Boltzmann equation in r2SCAN run on BeWN2 [P6_3mc], temperature: 300 finished: directionally averaged lattice contribution to the thermal conductivity at 300 K (DFT, r2SCAN) = 43.5 W/mK, average relative linewidth ⟨Γ/ω⟩ at 300 K from the r2SCAN phonon Boltzmann equation = 1.2 %, r2SCAN BTE coherent share of κ_lat at 300 K = 0.0 %